{"compound": "Zn3Mg3Y2", "space_group": "R3m", "system": "(10-11)-oriented surface", "method": "r2SCAN", "γ_surf [J m-2]": 1.2}
{"compound": "Cu3BaSe3", "space_group": "Pm-3n", "system": "(211)-oriented surface", "method": "r2SCAN", "γ_surf [J m-2]": 0.4}
{"compound": "ZrLu2O5", "space_group": "Cmcm", "system": "(011)-oriented surface", "method": "r2SCAN", "γ_surf [J m-2]": 1.1}
{"compound": "Cd3MgS4", "space_group": "Pmn21", "system": "(230)-oriented surface", "method": "r2SCAN", "γ_surf [J m-2]": 0.5}
{"compound": "rock-salt LaO", "space_group": "Fm-3m", "system": "(211) surface", "method": "r2SCAN", "γ_surf [J m-2]": 1.1}
{"compound": "Sn4S5", "space_group": "I4/m", "system": "(101) surface", "method": "r2SCAN+rVV10", "remark": "perhaps lowered by a distortion", "γ_surf [J m-2]": 0.3}
{"compound": "V3Ta", "space_group": "Fm-3m", "system": "(331)-oriented surface", "method": "PBEsol", "γ_surf [J m-2]": 2.8}
{"compound": "L12 ScIr3", "space_group": "Pm-3m", "system": "(221) surface", "method": "r2SCAN", "γ_surf [J m-2]": 2.3}
{"compound": "NaMnCl3", "space_group": "R-3", "system": "(01-12) surface", "method": "r2SCAN+U+rVV10", "γ_surf [J m-2]": 0.3}
{"compound": "Ag2GeTeS2", "space_group": "Cc", "system": "(110)-oriented surface", "method": "r2SCAN", "γ_surf [J m-2]": 0.3}
{"compound": "Li4FeSbTe2O12", "space_group": "P1", "system": "(001) surface", "method": "r2SCAN", "remark": "may be polar", "γ_surf [J m-2]": 1.1}
{"compound": "Ni2SmSb2", "space_group": "P4/nmm", "system": "(100)-oriented surface, nonmagnetic calculation", "method": "r2SCAN+rVV10", "γ_surf [J m-2]": 1.0}
{"compound": "Zr5ScN4", "space_group": "C2/m", "system": "(401)-oriented surface", "method": "r2SCAN", "γ_surf [J m-2]": 2.0}
{"compound": "Sr2Si5N8", "space_group": "Pmn21", "system": "(112)-oriented surface", "method": "r2SCAN", "remark": "may be polar", "γ_surf [J m-2]": 2.1}
{"compound": "chalcopyrite ZnGeSb2", "space_group": "I-42d", "system": "(211) surface", "method": "PBEsol", "γ_surf [J m-2]": 0.6}
{"compound": "Zr6ON2", "space_group": "P-31m", "system": "(0001) surface", "method": "r2SCAN", "γ_surf [J m-2]": 1.9}